Task: estimate the mTASK result for LiHfIrSi (F-43m).
Answer: harmonic mean of the directional hole effective masses 0.630 m₀

Task: estimate the r²SCAN+SOC result for SrCa2As2 (P-3m1).
Answer: harmonic mean of the directional hole effective masses 0.613 m₀

Q: What does r2SCAN give for MgBeGe2As3P (P1)?
A: The harmonic mean of the directional hole effective masses is 0.236 m₀, the G_Hill is 41.38 GPa, the VRH-averaged elastic modulus E is 103.7 GPa, the maximum zone-centre vibrational frequency of the computational cell is 501.8 cm-1, the alloy formation enthalpy from the I-4 parent compounds MgBeGe2P4 and MgBeGe2As4 is 2.23 meV atom⁻¹ and the νH is 0.253.

Q: What does HSE06 give for LaAlOTe2 (Pca21)?
A: The harmonic mean of the directional hole effective masses is 0.438 m₀.

Q: What does vdW-DF-C09 give for Sn4S5Se3 (Pm)?
A: The harmonic mean of the directional hole effective masses is 0.643 m₀.

Q: What does PBEsol give for B5N4Sb (I-4)?
A: The harmonic mean of the directional hole effective masses is 0.839 m₀, the G_Hill is 207.7 GPa, the VRH-averaged elastic modulus E is 485.6 GPa, the C11 is 504.8 GPa and the C12 is 75.96 GPa.

Task: estimate the r2SCAN result for Mg2Be2SSe3 (P3m1).
Answer: harmonic mean of the directional hole effective masses 0.609 m₀

Task: estimate the AK13 result for Cs2Ca2SbBi (P4mm) (remark: doubtful).
Answer: harmonic mean of the directional hole effective masses 5.378 m₀

Task: estimate the PBEsol result for Rb2MgC2O6 (R-3m) (remark: doubtful).
Answer: harmonic mean of the directional hole effective masses 1.777 m₀

Task: estimate the rMGGAC result for Cs2TeCl2Br4 (I4/mmm).
Answer: harmonic mean of the directional hole effective masses 1.354 m₀

Q: What does LDA+U give for Fr2Cd2BrCl5 (Amm2)?
A: The harmonic mean of the directional hole effective masses is 1.296 m₀.

Q: What does TASK give for BaIn2P2 (R-3m)?
A: The harmonic mean of the directional hole effective masses is 0.181 m₀.

Task: estimate the TASK result for SbAlSe3 (R3m).
Answer: harmonic mean of the directional hole effective masses 0.591 m₀

Q: What does PBEsol give for CaPbCdO2Cl2 (Cm) (remark: doubtful)?
A: The harmonic mean of the directional hole effective masses is 0.955 m₀.

Task: estimate the PBEsol result for CaSc2TiO6 (R-3) (remark: doubtful).
Answer: harmonic mean of the directional hole effective masses 1.127 m₀

Q: What does LDA give for ZnGa2S2Te2 (C2)?
A: The harmonic mean of the directional hole effective masses is 0.215 m₀, the G_Hill is 25.99 GPa, the VRH-averaged elastic modulus E is 65.75 GPa, the νH is 0.265 and the polycrystalline P-wave velocity is 4.004 km s⁻¹.

Q: What does PBEsol give for CsIn3Br4 (Cmmm) (remark: doubtful)?
A: The harmonic mean of the directional hole effective masses is 0.303 m₀.

Task: estimate the PBEsol result for Ba2TlInBr5Cl (P1).
Answer: harmonic mean of the directional hole effective masses 1.523 m₀, G_Hill 3.37 GPa, VRH-averaged elastic modulus E 9.40 GPa, νH 0.395 and polycrystalline P-wave velocity 2.131 km s⁻¹

Task: estimate the r2SCAN result for BaSrMo2O8 (Pm) (remark: doubtful).
Answer: harmonic mean of the directional hole effective masses 3.198 m₀

Task: estimate the PBEsol+U result for ZnB2O4 (zinc metaborate) (C2/c).
Answer: harmonic mean of the directional hole effective masses 2.595 m₀, G_Hill 86.15 GPa, VRH-averaged elastic modulus E 219.5 GPa, νH 0.274 and polycrystalline P-wave velocity 7.658 km s⁻¹

Q: What does TASK give for Cu2HgSiS4 (I-42m)?
A: The harmonic mean of the directional hole effective masses is 0.663 m₀.

Task: estimate the PBEsol result for Al4PAsSb2 (Amm2).
Answer: harmonic mean of the directional hole effective masses 0.213 m₀, G_Hill 34.57 GPa, VRH-averaged elastic modulus E 87.96 GPa, maximum zone-centre vibrational frequency of the computational cell 373.3 cm-1, νH 0.272 and Vickers hardness HV from an empirical formula 5.219 GPa

Task: estimate the r2SCAN result for KRhO2 (R3m).
Answer: harmonic mean of the directional hole effective masses 4.980 m₀

Task: estimate the AK13 result for CsHSe (Pm) (remark: doubtful).
Answer: harmonic mean of the directional hole effective masses 1.589 m₀

Task: estimate the r²SCAN+D3(BJ) result for Ba3La4O9 (R32).
Answer: harmonic mean of the directional hole effective masses 2.386 m₀

Q: What does PBEsol give for MgCd2F6 (P-31m)?
A: The harmonic mean of the directional hole effective masses is 1.843 m₀, the G_Hill is 30.91 GPa, the VRH-averaged elastic modulus E is 82.72 GPa, the C11 is 139.2 GPa and the C12 is 77.19 GPa.

Task: estimate the mBJ result for Hg3ZnSTe3 (R3m).
Answer: harmonic mean of the directional hole effective masses 0.223 m₀

Q: What does r2SCAN give for Hg4Zn4Se7S (P1)?
A: The harmonic mean of the directional hole effective masses is 0.164 m₀, the maximum zone-centre vibrational frequency of the computational cell is 299.7 cm-1 and the alloy formation enthalpy from the Pna21 parent compounds HgZnS2 and HgZnSe2 is 1.479 meV atom⁻¹.

Task: estimate the rev-vdW-DF2 result for CsRb2LuI6 (R3) (remark: doubtful).
Answer: harmonic mean of the directional hole effective masses 1.031 m₀

Task: estimate the r2SCAN result for Sc2InAlN4 (Cmmm).
Answer: harmonic mean of the directional hole effective masses 0.348 m₀

Task: estimate the r2SCAN result for BaMoO4 (barium molybdate) (Cmcm) (remark: doubtful).
Answer: harmonic mean of the directional hole effective masses 5.713 m₀

Q: What does rVV10 give for CaMnBr4Cl2 (C2) (remark: doubtful)?
A: The harmonic mean of the directional hole effective masses is 0.943 m₀.